Calculated properties

1. 4H-carborundum, Mg–Ti complex (MgSi–TiSi), 4H polytype, charge 0, spin 1, on the quasi-cubic site of Si and the quasi-cubic site of Si, about C1 symmetry, nucleus: C with 3 Si at 1.84 to 1.87 Å and 1 Mg at 2.14 Å, 3.5 Å from the atom with the most spin: r²SCAN on HSE06 geometries (remark: the ground state is unsure) Voronoi atomic spin population ρ 0.413 electrons
2. HfO2 (Pca21), N on O's site next to Si on Hf's site, charge 0, spin 1/2, on the O site with 3 Hf at a mean 2.10 Å, about C1 symmetry, nucleus: Hf with 6 O at 2.10 to 2.22 Å and 1 N at 2.24 Å, 2.24 Å from the atom with the most spin: HSE06 (remark: this charge is never the stable one; the electron may be partly the host's own) Voronoi atomic spin population ρ -0.003 electrons, s-orbital spin population in the atom's PAW sphere -0.001 electrons, integrated p spin density inside the atomic PAW sphere -0.001 electrons, d contribution to the site's PAW-sphere spin magnetisation -0.005 electrons
3. hexagonal lanthanum sesquioxide, Hf–Hf complex (HfLa–HfLa), charge +1, spin 1/2, about C1 symmetry, nucleus: La with 7 O at 2.39 to 2.63 Å, 4.01 Å from the atom with the most spin: r²SCAN on HSE06 geometries (remark: this charge is never the stable one) Voronoi atomic spin population ρ 0.006 electrons